Q: What does ωB97M-V/SMD//B3LYP-D4 with no outer waters give for [Ag(SO4)(OH)]2- (solvent: water) (linear, singlet, ligand bound by 1 sulfuryl O; ligand, in any protonation state: sulfate)?
A: The WBO(Ag–O, ligand sulfuryl) is 0.22 and the Wiberg bond index (WBI) between Ag and the hydroxo ligand is 0.32.